Calculated properties

gaseous GeH2(iBu) (name: dihydrido(isobutyl)germanium) was studied in binary-encounter-Bethe (BEB) theory on Hartree-Fock orbitals with an ωB97M-V threshold (remark: this method missed its lab check), where its peak electron-impact TICS equals 15.0 Å².

Within PBEsol ΔSCF on r²SCAN+rVV10 geometries, a C atom (bonded to 2 H, and to 3 Mo of the surface) of intact adsorbed CH2 on bare Mo(110) (coverage 0.89 per nm²) is found to have a C 1s core-level binding energy (CLBE, Fermi-level reference, aligned to one measured peak) of 283.59 eV.

Zn-doped AlAs (F-43m, 3.4×10²⁰ cm⁻³, 1.56% of Al sites substituted) (periodically doped with neutral impurities, r2SCAN cell parameters from before doping, excluding SOC) was studied in r²SCAN (remark: the same calculation in HSE06 missed its lab check), where its calculated E$_g$(doped) − E$_g$(undoped), taken between host-like band edges equals -0.048 eV.

Within CCSD(T)//ωB97X-D3(BJ), the exchange reaction SiF$_3$CH$_3$(g) + Al(CH$_3$)$_3$(g) → SiF$_2$(CH$_3$)$_2$(g) + Al(CH$_3$)$_2$F(g) (remark: not checked against measurements) is found to have a ΔH$_r$(T = 298 K) of -47.5 kJ mol⁻¹.

Within r²SCAN+rVV10, the etch step (*O)3Si(OH) + HF(g) + NH3(g) → (*O)3SiF + H2O(g) + NH3(g) (HF replacing OH, with NH3 as the proton's relay) on a-SiO$_2$ with 2.1 OSiMe3/nm² and 2.1 OH/nm² (Si center with Si-O distances of 1.60, 1.61, 1.62 and 1.65 Å before reaction, 1.62 Å bond cleaved, 1.45 nm² simulation cell) (remark: not checked against measurements; a proton is already shared or passed in the adsorbed state; one patch of a glass that a learned potential made; one site of one small amorphous model) is found to have a total binding energy of the two coadsorbed reactants relative to the free molecules and surface (negative if bound) of -1.56 eV.

The $\mathrm{V_{O}}$-$\mathrm{Sc_{Hf}}$ associate in HfZrO$_4$ (space group #7) (O site, CN = 2 Hf + 1 Zr, ⟨d⟩ = 2.11 Å, M = 1 μB (q = -2) and 0 μB (q = -3), metastable geometry for q = -2) was studied in HISS (remark: the pair isn't bound at some charges; such values missed their lab check), where its ΔE$_{rel}$ at q = -2, initial geometry q = -3 equals 0.96 eV, its dimensionless Huang–Rhys coupling constant S for the defect relaxing in charge state -2 from its charge -3 geometry equals 36, its effective vibrational energy ħΩ of the charge -2 state along the -2/-3 configuration coordinate equals 20 meV, its ΔE$_{rel}$ at q = -3, initial geometry q = -2 equals 0.91 eV, its dimensionless Huang–Rhys coupling constant S for the defect relaxing in charge state -3 from its charge -2 geometry equals 29 and its effective vibrational energy ħΩ of the charge -3 state along the -2/-3 configuration coordinate equals 25 meV.

Within ωB97M-V/SMD//B3LYP-D4 with no outer waters, the monoanion [Zn(NO$_3$)$_3$(H$_2$O)$_3$]⁻ in water solution (octahedral, singlet, ligand bound by 3 O; ligand, in any protonation state: nitrate) is found to have an IAO-derived charge on the zinc atom of 1.56 e, an average NO$_3$ ligand charge (IAO) of -0.86 e, an average intrinsic atomic orbital (IAO) charge per coordinated water molecule of 0.01 e and a q$_{IAO}$(most positive H) of 0.431 e.

V_N near the Si$_2$N$_2$O/Si(001) interface (0.2 Å into the Si from interface 1, at a site bonded to 3 Si, Fermi level at the VBM of Si, against N2 molecules) was studied in HISS (remark: one site in one model; the defect moves or rebonds away from this site; not checked against measurements), where its formation energy, charge state +1 equals 3.35 eV.

The reaction Zn-O + H2 → Zn-H + H-O of one molecule with one Zn-O bond in amorphous Zn2SiO4 (at one 1.94 Å bond picked as typical, with the attacked Zn bonded to 4 O, and the leaving O to 1 Si and 2 Zn at angles of 101° and 134° to the bond) was studied in r²SCAN+rVV10 (remark: this method missed its lab check on reaction energies; a learned potential made the glass; other bonds change too; the search is unsure in glasses with a metal; reducing the cations instead may be far more favourable), where its overall reaction energy from the free gas molecule and guest-free glass to the product (negative if downhill) equals 1.39 eV.

$\mathrm{Sc_{Al}}$ in Al$_7$BN$_8$ (space group #8) (ordered-alloy cell, site 4b, N coordination number 4, mean interatomic distance to these N atoms 1.90 Å) was studied in r²SCAN with HSE06 band edges, where its ZPL energy for hole capture by the -1 charge state equals 4.52 eV, its relaxation energy for hole capture in charge state -1 equals 1.18 eV, its mean phonon energy of the q → q + 1 hole-capture transition with q = -1 equals 80 meV, its lower bound on the HR factor for hole capture at charge -1 equals 14.7, its classical barrier height E$_b$ for nonradiative h⁺ capture at q = -1 equals 2.37 eV and its FWHM at 300 K of the luminescence from hole capture by a centre of charge -1 equals 0.76 eV.

Within rev-vdW-DF2, SiCl4 adsorbed on Si-terminated C54-TiSi2(111) precovered with 3.3 (Cp) per nm² (A = 1.82 nm²) (remark: this method missed its lab check on clean surfaces) is found to have a binding energy to the surface (negative if bound) of -0.41 eV.

an m-HfO$_2$ ($\bar{1}$11) slab in vacuum (P21/c, 6 cation layers) (2 Hf of the second cation layer replaced by In, with 1 O vacancy, per 44 Å² cell, no adsorbates) was studied in LDA on r²SCAN+rVV10 geometries (remark: not checked against measurements; includes a move of the O vacancy to the surface), where its incorporation energy per In dopant from C-type In$_2$O$_3$, with monoclinic HfO$_2$ as by-product equals 0.725 eV per In and its Δ(E$_{vac}$,near − E$_{vac}$,far) on doping (faces near to and far from the dopants) equals -0.75 eV.

An O atom (bonded to 2 In and 1 Zn; 3.63 Å from the defect) at an O vacancy holding two H (charge 0; as two H on metals; the missing O was bonded to 3 In; nearest metals In at 1.9 Å, In at 2.3 Å, In at 2.4 Å, Zn at 3.2 Å and Zn at 3.3 Å) in amorphous oxide of In and Zn in the atomic ratio 1:1 was studied in r²SCAN (remark: not checked against measurements; a learned potential made the glass; includes a lasting rearrangement of the glass; with the core hole its sign may differ), where its initial-state O 1s binding energy relative to the average for oxygen in the defect-free film equals 0.10 eV and its O 1s binding energy shift without final-state effects, relative to the same atom in the absence of the defect equals 0.03 eV.

SiHCl$_2$ on tetragonal WSi$_2$(112), Si-terminated, precovered with N(CH$_3$)$_2$ (4.0 nm⁻²) (A = 1.24 nm²) was studied in rev-vdW-DF2, where its sum of net atomic Bader charges over the adsorbate equals -0.29 e, its change in surface work function after adsorption equals 0.45 eV and its harmonic ν$_{max}$ of the adsorbate equals 2172 cm^-1.

$\mathrm{Zn_{Al}}$ in wurtzite AlN (charge +1, spin 1, about Cs symmetry, nucleus: Al with 4 N at 1.88 to 1.89 Å, 3.74 Å from the atom with the most spin, mean of 2 alike) was studied in PBEsol on HSE06 geometries (remark: the isotropic part lacks core polarization), where its ²⁷Al isotropic hyperfine coupling constant equals -3.04 MHz and its axial part b of the aluminum-27 hyperfine interaction (A∥ = A$_{iso}$ + 2b) equals 0.87 MHz.

the MoO$_2$(OH)-OMoO$_2$OH + HF$_2$⁻ + NH$_4$⁺ reaction (aqueous, Mo-O cleavage, MoO$_3$ cluster model) (explicit solvation by 3 extra waters, 1 molar etchant in preassociated form, bond from metal to entering group formed first) was studied in LC-ωPBE-D3(BJ)/SMD//B3LYP-D4 (remark: this method missed its lab check; a lower path may exist; the metal has fewer neighbors than in many solids, so may react far more easily than its film; the metal may hold too few waters; ωB97M-V's barriers on metals are below measured ones; forms with a further bridge, which can be much lower, were left out), where its ΔG‡ at 25 °C (maximum rise in G from the reactants or any prior minimum) equals 41.9 kJ mol⁻¹ and its common logarithm of the transition-state theory (TST) rate per bond per second with 1 molar pre-associated etchant at 25 °C equals 5.5.

the earliest intermediate in F⁻ cleavage of Si–N in the nitride model cluster SiF3–NHSi(OH)3 (silicon nitride, aqueous) (3 further explicit waters, etchant at 1 mol/L, associative path; at this point: adduct) was studied in B3LYP-D4/C-PCM, where its Si–N(leaving group) distance equals 1.716 Å.

gaseous Pt(PMe3) (name: (trimethylphosphine)platinum) was studied in binary-encounter-Bethe (BEB) theory on G0W0 levels//ωB97X-D3(BJ) (remark: not checked against measurements), where its 8 eV total electron ionisation (EI) cross-section equals 0.527 Å², its 10 eV total electron ionisation (EI) cross-section equals 2.37 Å², its 12 eV total electron ionisation (EI) cross-section equals 4.12 Å², its 15 eV total electron ionisation (EI) cross-section equals 7.06 Å², its 20 eV total electron ionisation (EI) cross-section equals 12.2 Å² and its 30 eV total electron ionisation (EI) cross-section equals 18.8 Å².

The $\mathrm{C_{i}}$-$\mathrm{S_{C}}$ associate in 4H-SiC (space group #186) (hexagonal C site, spin moment 1 μB in charge state +1 and 0 μB in charge state 0, metastable in charge state +1) was studied in DD-r²SCAN (remark: it has rearranged away from the named sites; one vibration describes it poorly; such values missed their lab check), where its dimensionless Huang–Rhys coupling constant S for the defect relaxing in charge state +1 from its charge 0 geometry equals 19, its effective vibrational energy ħΩ of the charge +1 state along the +1/0 configuration coordinate equals 35 meV, its dimensionless Huang–Rhys coupling constant S for the defect relaxing in charge state 0 from its charge +1 geometry equals 16, its effective vibrational energy ħΩ of the charge 0 state along the +1/0 configuration coordinate equals 57 meV and its FWHM at 0 K of the luminescence from hole capture by a centre of charge 0 equals 0.29 eV.

Within optB88-vdW//rev-vdW-DF2, C2H4 adsorbed on Al-terminated NiAl(100) (remark: the same calculation in rev-vdW-DF2 missed its lab check on binding energies) is found to have a Gibbs adsorption energy within the harmonic approximation at 200 °C and 10 Pa of -0.66 eV, a Gibbs adsorption energy within the harmonic approximation at 300 °C and 10 Pa of -0.42 eV and a Gibbs adsorption energy within the harmonic approximation at 400 °C and 10 Pa of -0.18 eV.

Within B3LYP-D4/C-PCM, the first transition state in the aqueous cleavage of the Zr-O bond of Zr(OH)3-OZr(OH)3 (a cluster model of ZrO2) by two HF (3 further explicit waters, etchant at 1 mol/L, its parts already together, a path on which the metal first binds the new group; at this point: Zr-F forms) is found to have a Zr–O(leaving group) distance of 2.012 Å, an abs(ν$_{imag}$) of 73 cm^-1, a forming Zr–F bond distance of 3.259 Å and a ∠(incoming group···central atom–leaving group) of 82 deg.

Within ωB97M-V/C-PCM//B3LYP-D4, the Si-O bond of Si(OH)$_2$-O in the Si(OH)$_2$O(SiH$_2$O)$_4$ ring broken by aqueous H$_2$PO$_4$⁻, as a cluster model of SiO$_2$ (3 additional explicit H₂O, etchant at 1 mol L⁻¹, associative reaction path) (remark: this method missed its lab check) is found to have a ΔG‡ at 25 °C (maximum rise in G from the reactants or any prior minimum) of 47.1 kJ mol⁻¹ and a log10(k$_{Eyring}$/s⁻¹) per bond at 25 °C with 1 mol/L etchant of 4.5.

The etch step (*N)(*O)2Si(NH2) + HCl(g) → (*N)(*O)2SiCl + NH3(g) (HCl replacing NH2) on a-Si$_2$N$_2$O with coverages of 1.7 nm⁻² for NH$_2$, 3.4 nm⁻² for OH and 3.4 nm⁻² for NH (Si center, neighbors before reaction O (1.63 Å), O (1.64 Å), N (1.71 Å) and N (1.72 Å), scission of the 1.71 Å bond, 1.18 nm² cell) was studied in r²SCAN+rVV10 (remark: this method missed its lab check on barriers; a higher saddle may lie on the way; its edge-sharing tetrahedra may be unusually reactive; one patch of a glass that a learned potential made; one site of one small amorphous model; the saddle covers only a later part of the step; the surface is metastable, as it has a lower form), where its transition state energy E$_{TS}$ referenced to the free reactants equals -0.15 eV.

Within optB88-vdW//rev-vdW-DF2, the cleavage of CH$_3$CH$_2$CH$_2$CH* into CH$_3$CH$_2$CH$_2$C* and H* on Al/Cu-terminated η2-CuAl(001) (setting with b shortest and a longest) (remark: the same calculation in rev-vdW-DF2 missed its lab check) is found to have a barrier height from the adsorbed reactant to the transition state of 1.73 eV.